r2SCAN on HSE06 geometries run on β-Si3N4 (P63/m), interstitial O next to interstitial O, charge -1, spin 1/2, about C1 symmetry, nucleus: N with 1 N at 1.36 Å and 2 Si at 1.73 to 1.75 Å, 1.36 Å from the atom with the most spin (remark: the sign means little, as η is near 1) finished: e²Qq/h (¹⁴N) = -4.70 MHz